Simulation summary

Cu₂GeSeTe₂ (Cmc2₁, No. 36); SevenNet-0 (machine-learned potential) (remark: without LO-TO splitting); top zone-centre optical mode: 192 cm-1
Y₂IrPd₃ (R-3m, No. 166); DFT (PBEsol) (remark: without LO-TO splitting); top zone-centre optical mode: 277 cm-1
Y₂Mn₃RuSi₄ (P-4m2, No. 115); DFT (PBEsol) (remark: without LO-TO splitting); top zone-centre optical mode: 431 cm-1
ReRu₂Sb (I4/mmm, No. 139); DFT (PBEsol) (remark: without LO-TO splitting); top zone-centre optical mode: 247 cm-1
LuTaO₄ (I4₁/amd, No. 141); DFT (PBEsol) (remark: without LO-TO splitting); top zone-centre optical mode: 928 cm-1
YNiPb (P6₃/mmc, No. 194); DFT (PBEsol) (remark: without LO-TO splitting); top zone-centre optical mode: 192 cm-1
Sm₆TaO₁₂ (R-3, No. 148); SevenNet-l3i5 (machine-learned potential) (remark: without LO-TO splitting); top zone-centre optical mode: 689 cm-1
Mg₃BN₃ (P4/mmm, No. 123); SevenNet-l3i5 (machine-learned potential) (remark: without LO-TO splitting); top zone-centre optical mode: 1774 cm-1
YSiNO₂ (Imma, No. 74); SevenNet-l3i5 (machine-learned potential) (remark: without LO-TO splitting); top zone-centre optical mode: 852 cm-1
Cs4Ag2AsP (Amm2); MACE-MPA-0+D3(BJ) (machine-learned potential) (remark: without LO-TO splitting); top zone-centre optical mode: 294 cm-1
Zr₂HgAl (P4/mmm, No. 123); DFT (PBEsol) (remark: without LO-TO splitting); top zone-centre optical mode: 307 cm-1
Rh₇Ag (Fm-3m, No. 225); HSE06 hybrid DFT (remark: without LO-TO splitting); top zone-centre optical mode: 261 cm-1
Mg₅Zn₃ (Cmmm, No. 65); PET-MAD-S 1.6 (machine-learned potential) (remark: without LO-TO splitting); top zone-centre optical mode: 326 cm-1
ScIr₂Ga₄ (R-3m, No. 166); MACE-MPA-0 (machine-learned potential) (remark: without LO-TO splitting); top zone-centre optical mode: 254 cm-1
Ru₅CoPd₃Pt (Pmm2, No. 25); MACE-MPA-0 (machine-learned potential) (remark: without LO-TO splitting); top zone-centre optical mode: 194 cm-1
Pu (Fddd, No. 70), +1.2% biaxial strain in the (010) plane; DFT (PBEsol) (remark: without LO-TO splitting); top zone-centre optical mode: 196 cm-1
Ba2UCoS6 (Fm-3m); DFT (PBEsol) (remark: without LO-TO splitting); top zone-centre optical mode: 370 cm-1
Ir₂Ni₂GeSi (P4mm, No. 99); r2SCAN meta-GGA (remark: without LO-TO splitting); top zone-centre optical mode: 437 cm-1
CuGa2PSe2 (I-4m2); PET-OMAD-S (machine-learned potential) (remark: without LO-TO splitting); top zone-centre optical mode: 350 cm-1
KCd₂Zn₂As₃ (R-3m, No. 166); MACE-MPA-0 (machine-learned potential) (remark: without LO-TO splitting); top zone-centre optical mode: 203 cm-1
MnCu₂SO₆ (R3, No. 146); CHGNet 0.3.0 (machine-learned potential) (remark: without LO-TO splitting); top zone-centre optical mode: 681 cm-1
Cr₃W₃Ge₂ (R32, No. 155); MACE-MPA-0 (machine-learned potential) (remark: without LO-TO splitting); top zone-centre optical mode: 212 cm-1
Sc4SnTe4 (C2/m); PET-OMAD-S (machine-learned potential) (remark: without LO-TO splitting); top zone-centre optical mode: 237 cm-1
GdIn4 (P21/m); DFT (PBEsol) (remark: without LO-TO splitting); top zone-centre optical mode: 140 cm-1
SrMg2Hg2 (I4/mmm); r2SCAN meta-GGA (remark: without LO-TO splitting); top zone-centre optical mode: 239 cm-1
Ag₄CuAl₃ (P2/m, No. 10); EAM (force field) (remark: without LO-TO splitting); top zone-centre optical mode: 281 cm-1
Cr₄NiGaS₈ (F-43m, No. 216); DFT (PBEsol) (remark: without LO-TO splitting); top zone-centre optical mode: 411 cm-1
ZrOs₂Sn (Fm-3m, No. 225); DFT-LDA (remark: without LO-TO splitting); top zone-centre optical mode: 207 cm-1
FeCo₉Zn₂ (P4/mmm, No. 123); PET-OMat-S (machine-learned potential) (remark: without LO-TO splitting); top zone-centre optical mode: 263 cm-1
RePd₅Pb (P4/mmm, No. 123); PET-OMat-S (machine-learned potential) (remark: without LO-TO splitting); top zone-centre optical mode: 214 cm-1
V₂AuAl (I4/mmm, No. 139); PET-MAD-S 1.6 (machine-learned potential) (remark: without LO-TO splitting); top zone-centre optical mode: 331 cm-1
CaPtAl₄Ge₂ (R-3m, No. 166); PET-OMat-S (machine-learned potential) (remark: without LO-TO splitting); top zone-centre optical mode: 285 cm-1